crystal	symmetry	system	theory	length of the most stretched Ga–N bond at 17.5% shear strain [Å]	length of the most stretched Ga–N bond at 21% shear strain [Å]	length of the most stretched Ga–N bond at 24.5% shear strain [Å]	length of the most stretched Ga–N bond at 28% shear strain [Å]	length of the most stretched Ga–N bond at 31.5% shear strain [Å]
hexagonal GaN	P6$_3$mc	wurtzite, (11$\bar{2}$0)[0001] shear, all other stress components relaxed	r2SCAN	1.999	2.014	2.030	2.050	2.074